KBa7Sb3Te3 in R3, neutral Te vacancy; r²SCAN+rVV10; vacancy-induced change in total magnetic moment: 0.00 μB
Cl7TlY2 in P21/c, no. 14, neutral vacancy on the Cl sublattice (VCl); r²SCAN+rVV10; vacancy-induced change in total magnetic moment: 1 μB
Li3Pd3S4Ta in P-43m, no. 215, neutral vacancy on the S sublattice (VS); r2SCAN; vacancy-induced change in total magnetic moment: 0.00 μB
LaTaO4 in Cmc21, neutral O vacancy; r2SCAN; vacancy-induced change in total magnetic moment: 0.00 μB